monoclinic Ga2O3, Al-vacancy pair (Al_Ga–V_O), CN(Ga site) = 6 O at 2.00 Å on average, CN(O site) = 3 Ga at 1.87 Å on average, total moment 1 μ_B in the +1 charge state and 0 μ_B in the 0 charge state, using the metastable structure of the +1 charge state by r2SCAN meta-GGA (remark: one charge is never the lowest (negative U); the pair isn't bound at some charges; this method missed its lab check) -> (+/0) charge transition level above the VBM 1.17 eV, (+/0) charge transition level below the CBM 1.85 eV
interstitial O near the interface of Al2O3 on As-terminated In0.5Ga0.5As(001), 0.4 Å into the In0.5Ga0.5As from interface 1, the upper As-terminated (001) face of In0.5Ga0.5As against Al2O3, bonded to 3 Al at charge 0, bonded to 3 Al at charge -2 by HSE06 hybrid DFT (remark: one site in one model; the defect moves or rebonds away from this site; its depth differs with its charge) -> M_tot (spin) for charge state -1 1 μB, shortest bond length of the O atom, to Al, charge state -1 1.745 Å, IAO partial charge on O (charge state -1) -0.90 e, largest atomic Hirshfeld spin population, on As, charge state -1 0.68 μB
heavily tellurium-doped AlP (F-43m, 1.5×10²¹ dopant atoms/cm³ on 6.25% of the phosphorus sites), without spin-orbit coupling, periodic arrangement of neutral dopant atoms, undoped bulk r2SCAN cell dimensions by HSE06 on r2SCAN geometries (remark: not checked against measurements) -> E_F − E_CBM of the pure host at equal electron concentration with a homogeneous compensating background charge 0.548 eV
amorphous ternary oxide containing indium and zinc in a mole ratio of 1 to 2, Zn atom (bonded to 4 O; 3.57 Å from the defect) at an O vacancy holding two H (charge 0; as two H on metals; the missing O was bonded to 1 In and 3 Zn; nearest metals Zn at 1.8 Å, In at 1.8 Å, Zn at 2.2 Å, Zn at 2.7 Å and In at 3.2 Å) by LAK on r2SCAN geometries (remark: such values missed their lab check; a learned potential made the glass) -> C_Q(⁶⁷Zn) 27.3 MHz
the reaction CH4* → CH3* + H* on Si-terminated IrSi(011) (axes b < a < c) precovered with 10.2 F per nm², 1.57 nm² cell by harmonic transition-state theory on optB88-vdW//rev-vdW-DF2 (remark: the same calculation in rev-vdW-DF2 missed its lab check on clean surfaces' barriers; the surface itself rearranges; the layer rearranges into a lower form than its reference; an adsorbed state may be short-lived; the layer has a lower arrangement that the search missed; the search may have missed a lower arrangement of the layer; may include a further rebuilding of the surface; the products may have a lower form, or attract; may be too fast, as any rise to the separated fragments isn't counted; a reactant or product has no intact minimum) -> log10 of the reverse rate coefficient in s⁻¹ per surface site at 300 °C, for unit coverages of the reacting species 10.4
Ge in Fd-3m, #227, Pb_Ge at the 30° Shockley partial, Burgers vector 1/6⟨112⟩, line along ⟨110⟩, glide plane (111), core structure: glide set, with its core atoms paired along the line, one defect per 16.1 Å of line by r2SCAN meta-GGA -> nearest-neighbor distance of Pb at the dislocation core, charge state 0 2.63 Å, Loewdin partial charge of the lead atom at the dislocation core, for overall defect charge 0 0.18 e, distance from the dislocation core center to the most stable site, q = 0 3.3 Å, ΔV/V (Voronoi) of its most favorable site in the clean core (q = 0) 5.8 %
MoN in Pnma, #62, P in an interstitial position, P on the N site with the host atom pushed off it, p(P2) = 1 bar, assuming no compound formation by RPBE on rescaled r2SCAN geometries (remark: not checked against measurements; the defect's cell may have distorted, which slightly raises its energy; the small cell strains the interstitial, raising its energy) -> log₁₀ c_eq (dissolved P atoms per host atom, T = 100 °C) -53.6, log₁₀ c_eq (dissolved P atoms per host atom, T = 400 °C) -32.0, log₁₀ c_eq (dissolved P atoms per host atom, T = 800 °C) -21.9
amorphous ternary oxide containing indium and gallium in a mole ratio of 1 to 5, hydroxyl's O at interstitial H (charge -1; with two electrons trapped on metals) by HSE06 on r2SCAN geometries (remark: such values missed their lab check; a learned potential made the glass; some sites may ionize in a larger cell; some sites aren't minima in HSE06; most sites include a lasting rearrangement of the glass; most sites are probably less stable than at charge +1) -> 33-site mean of the magnitude of C_Q = eQV_zz/h for O-17 6.15 MHz, lower end of the range of ¹⁷O C_Q magnitudes across 33 sites 3.92 MHz, unsigned ¹⁷O QCC (C_Q), max. over 33 sites 7.33 MHz, site-to-site variation in the absolute ¹⁷O quadrupole coupling constant C_Q (1σ, 33 sites) 0.84 MHz, mean ¹⁷O abs(C_Q), 11 sites bonded to 2 Ga 6.26 MHz, mean ¹⁷O abs(C_Q), 4 sites bonded to 3 Ga 5.76 MHz
wurtzite AlN in P63mc, Os on Al's site, net spin 0 μB at charge +1 and 1 μB at charge 0 by HSE06 hybrid DFT (remark: from an extrapolated curve; such barriers missed their lab check, and real ones can be far lower) -> E_b,n (classical, CC diagram, q = +1 before capture) 0.99 eV
gas-phase reaction Rh(hfac)(CO)2 + SiH2Cl2 → RhH(SiHCl2)(hfac)(CO)2, hfac: hexafluoroacetylacetonate by ωB97M-V//ωB97X-D3(BJ) (remark: this method missed its lab check on activation energies) -> enthalpy barrier at 298 K with respect to the free reactants on the singlet potential energy surface 46.8 kJ/mol
β-Si3N4(0001) bearing 6.0 NH2 groups and 6.0 NH groups per nm², reaction N-H* + V(NMe2)4 → N-V(NMe2)3* + HNMe2 (first ligand exchange), 1.50 nm² surface cell by HSE06-D3(BJ)//r2SCAN+rVV10 (remark: not checked against measurements) -> adsorption energy before reaction (negative if bound) -0.69 eV, energy change on going from the separated reactants to the separated products -0.29 eV, energy of the separated products relative to the separated reactants, at the best site found -0.39 eV, energy of reaction from isolated reactants to adsorbed products, before any product desorbs 0.57 eV
aqueous cleavage of the Si-H bond of Si(CH3)3-H (a cluster model of hydrogen-rich SiC or SiCO) by water, adduct-free direct route in pure H₂O, 3 explicit waters in addition to the reactants by ωB97M-V/SMD//B3LYP-D4 (remark: this method missed its lab check) -> maximum Gibbs energy rise from the reactants or any minimum to a later transition state at 25 °C 164.2 kJ/mol, log10(k_Eyring/s⁻¹) per bond at 25 °C in pure water -16.0
hydroxylated (101) face of α-cristobalite SiO2 with 4.9 OH nm⁻² present as single silanols, band of the Si-O stretch of OH bonded to Si (mixed with the motion of the slab's own bonds; 3 modes per cell) at the reacting site after the step Ga-O-H* + HfCl4 → Ga-O-HfCl3* + HCl (earlier: GaMe3 binds at O-H and loses Me as CH4, then H2O replaces the grafted group's Me with OH, releasing CH4 (twice)), cell area 1.6 nm² by DFT (PBEsol) (remark: another conformer than in r2SCAN+rVV10; the product may have lower forms) -> ⟨d⟩ of the stretching bonds 1.636 Å
wurtzite ZnO in P63mc, #186, Li-Mg pair (Li_Zn–Mg_Zn), charge 0, spin 1/2, about Cs symmetry, nucleus: O with 1 Li at 1.89 Å, 1 Mg at 1.93 Å and 2 Zn at 1.94 Å, 3.36 Å from the atom with the most spin by r2SCAN on HSE06 geometries -> ¹⁷O quadrupole coupling constant 2.99 MHz, spin-up minus spin-down electron count in the atom's Voronoi cell 0.016 electrons
bare Cu(111), surface Cu atom (bonded to 9 Cu, and to N of the adsorbate; 0.1 Å above the adsorbate-free surface's top heavy atom; one of 2 alike) beside the adsorbed product of the step NH2* → NH* + H* (earlier: NH2 is adsorbed alone), coverage 1.14 per nm² by RPBE ΔSCF on r2SCAN+rVV10 geometries (remark: the product may have lower forms) -> Cu 2p3/2 core-level binding energy relative to E_F (calibrated against one experimental peak) 932.59 eV, XPS chemical shift of Cu 2p3/2 from the substrate component -0.22 eV
fluorinated monoclinic HfO2(-111) surface at a F coverage of 18.3 nm⁻², reaction Hf(HCOO)2* + F* + HCOOH(g) → Hf(HCOO)3* + HF(g) at a top Hf atom (originally bonded to 6 F; already out on the surface, 6.3 Å from its lattice site), rebuilt surface, 1.31 nm² simulation cell by RPBE//r2SCAN+rVV10 (remark: not checked against measurements; includes a rearrangement of the surface; the surface has many rebuilt forms, and lower ones may exist; the surface is metastable, as it has a lower form) -> ligand uptake energy (negative = exothermic) 0.64 eV
the third transition state in the aqueous cleavage of the Si-Ge bond of SiH(GeH3)2-GeH3 (a cluster model of SiGe) by F⁻ with NH4⁺, 3 further explicit waters, etchant at 1 mol/L, its parts already together, associative path; at this point: Si-O forms and H transfer by ωB97M-V/SMD//B3LYP-D4 -> net atomic charge of the silicon centre from intrinsic atomic orbitals 0.77 e, IAO partial charge of the leaving germanium atom -0.15 e, Si-O WBO (bond being formed) 0.35
amorphous mixed oxide of indium, gallium and zinc in the atomic proportions 1:3:6, O atom (of a hydroxyl; neighbours Zn at 1.94 Å (which has 4 O), Zn at 1.99 Å (5 O), Zn at 2.07 Å (5 O); H at 0.991 Å; 0.99 Å from the defect) at interstitial H (charge +1; as a hydroxyl; nearest metals Zn at 2.3 Å, Zn at 2.4 Å, Zn at 2.5 Å, Ga at 2.8 Å and Zn at 2.8 Å) by r2SCAN ΔSCF (remark: a learned potential made the glass; without the cell's charged background, about 0.2 eV higher per unit of positive charge) -> O 1s binding energy relative to the average for oxygen in the defect-free film 1.63 eV
SiH3(NiPr2) at the mono-H-terminated Si(110) surface, one H per topmost Si, undissociated, 0.80 molecules/nm² by ωB97M-V//r2SCAN+rVV10 (remark: not checked against measurements) -> adsorption energy E_ads (negative = exothermic) -0.56 eV
Ga vacancy-H complex in the near-interface region of coherent Al0.25Ga0.75N on (0001) GaN, 4.2 Å into the Al0.25Ga0.75N from interface 1, the Ga face, (0001), of GaN against Al0.25Ga0.75N by HISS (remark: one site in one model; a broken-symmetry spin state; not checked against measurements) -> binding energy E_b referenced to an isolated H atom, positive for a bound state, with the defect charge unchanged at +1 4.79 eV
excess Rh atom in non-crystalline Zr2Al2O7, q = 0 e, averaged over the simulation cells by r2SCAN meta-GGA (remark: a learned potential made the glass) -> Bader charge of rhodium (Rh) at the beginning of the diffusion hop 0.22 e, M_tot at the migration IS 1 μB, NN distance of Rh (initial state, IS, of the migration path) 2.11 Å, deformation energy of the glass, initial site of the hop 1.19 eV
amorphous mixed oxide of indium, gallium and zinc in the atomic proportions 1:1:2, O atom (bonded to 1 In, 1 Ga and 1 Zn; 2.82 Å from the defect) at an O vacancy holding one H (charge +1; as H on metal; the missing O was bonded to 1 Ga and 3 Zn; nearest metals Zn at 1.8 Å, Zn at 1.8 Å, Zn at 2.2 Å, Ga at 2.7 Å and Zn at 3.3 Å) by r2SCAN meta-GGA (remark: not checked against measurements; a learned potential made the glass; without the cell's charged background, about 0.2 eV higher per unit of positive charge; with the core hole its sign may differ) -> initial-state contribution to the O 1s binding energy shift from the average over O atoms in the defect-free film -0.04 eV, change in the atom's initial-state O 1s binding energy on introducing the defect 0.34 eV
Ni in Fm-3m, #225, freestanding 3-nm-thick (111)-oriented thin film, 15-layer slab by DFT (PBEsol) -> electronic density of states at the Fermi energy, N(E_F) 1.70 states/(eV atom)
perovskite SrZrO3 with 1 Y for Zr and 1 F for O in 8 formula units, lowest arrangement found, stress-free, space group P1, pseudocubic axes a ≤ b ≤ c by DFT (PBEsol) (remark: the same calculation in r2SCAN+rVV10 missed its lab check; the cell is polar, so this may be a frozen ferroelectric's response) -> wavenumber of the soft transverse optical phonon polarised along a 113 cm^-1, soft-mode frequency ω_s in the b direction 148 cm^-1, soft TO mode frequency for E ∥ c 143 cm^-1, soft-mode dielectric strength normalised to the sum over all polar phonons (E ∥ a) 0.15, Δε_soft/ε_ion along b 0.10, soft-mode fraction of the ionic dielectric constant along c 0.10
interstitial carbon near the interface between amorphous HfO2 and the underlying amorphous InGaZn4O7, 1.1 Å into the amorphous InGaZn4O7 from interface 2, bonded to 3 O at charge +4, bonded to 1 In + 2 O at charge 0 by TASK (remark: one site in one model; shallow levels aren't counted; its depth differs with its charge) -> stable charge state q for any E_F in the a-InGaZn4O7 gap 4 e
amorphous ternary oxide containing indium and gallium in a mole ratio of 3 to 1, In atom (with a share of the trapped electrons; neighbours O at 2.17, 2.17, 2.25 and 2.33 Å; nearest metal In at 2.91 Å; 2.66 Å from the defect) at an O vacancy holding one H (charge -1; as H on metal; the missing O was bonded to 3 In and 1 Ga; nearest metals In at 1.9 Å, In at 2.0 Å, Ga at 2.1 Å, In at 2.7 Å and Ga at 3.7 Å) by r2SCAN meta-GGA (remark: a learned potential made the glass; it may ionize in a larger cell; metals trap two of the electrons, and in HSE06 such forms are almost never as stable as charge +1) -> change in s-orbital occupation in the atomic sphere relative to the same atom in the defect-free structure 0.12
Al2O3/Al0.25Ga0.75N(0001), Ga atom (bonded to 1 O at 1.85 Å and 2 N at 1.89 Å; 2.3 Å from the defect's centre; 0.8 Å into the Al0.25Ga0.75N from the interface at the Ga face (0001) of Al0.25Ga0.75N) at an N vacancy with added F (charge +2; 1.4 Å into the Al0.25Ga0.75N from the interface at the Ga face (0001) of Al0.25Ga0.75N) in a stack by HSE06 ΔSCF (remark: atoms' shifts narrowly missed their lab check; one small model of the interface; the glass has partly ordered) -> shift in the gallium 2p core-electron binding energy from its mean inside the pristine Al0.25Ga0.75N 2.27 eV
SiMe3Cl adsorbed on a free monolayer of MoSe2, coverage 0.66 per nm², intact by HSE06-D3//r2SCAN+rVV10 (remark: not checked against measurements) -> adsorption energy E_ads (negative = exothermic) -0.59 eV
monoclinic HfO2 in P21/c, Nb on Hf's site next to Sc on Hf's site, charge -1, spin 1/2, about C1 symmetry, nucleus: Hf with 7 O at 2.05 to 2.25 Å, 3.4 Å from the atom with the most spin by DD-PBE0 on HSE06 geometries (remark: hardly checked against measurements for such a metal; the isotropic part lacks core polarization) -> Hf-177 isotropic HFCC 5.63 MHz, ¹⁷⁷Hf anisotropic hyperfine parameter b (A∥ = a + 2b) 0.53 MHz
amorphous In-Ga oxide (In:Ga = 1:2), O atom (bonded to 2 In and 2 Ga; 2.75 Å from the defect) at interstitial H (charge +1; as a hydroxyl; nearest metals Ga at 2.4 Å, Ga at 2.5 Å, In at 2.5 Å, Ga at 2.6 Å and In at 2.8 Å) by LAK on r2SCAN geometries (remark: such values missed their lab check; a learned potential made the glass) -> nuclear quadrupole coupling constant C_Q of ¹⁷O 2.78 MHz
RuSi in Pm-3m, #221, Ti diffusion via vacancies, at a Ru lattice site with a paired Ru vacancy, rich limits bounded by the pure elements or by spontaneously forming vacancies, no competing compounds included by RPBE on r2SCAN geometries (remark: the same calculation in r2SCAN missed its lab check; an upper bound; sensitive to the numerical settings; diffusion in real samples may be far faster) -> diffusion activation energy at the equilibrium vacancy concentration under Ru-rich conditions 4.32 eV, diffusion activation energy at the equilibrium vacancy concentration under Si-rich conditions 3.85 eV
intermediate species formed as Pt(OH)F5 and H2O undergo gas-phase protonolysis to Pt(OH)2F4 and HF, triplet, whose only reacting bonds are the old Pt-F and the new H-F by ωB97X-D3(BJ) -> Pt-F internuclear distance for the bond broken in going from reactants to products 2.14 Å, Pt-F Mayer bond order (bond broken by the reaction) 0.32, H-O internuclear distance for the bond broken in going from reactants to products 3.98 Å, H-O Mayer bond order (bond broken by the reaction) 0.00, Pt-O internuclear distance for the bond formed in going from reactants to products 3.62 Å, Mayer bond order of the new Pt–O bond made by the reaction 0.06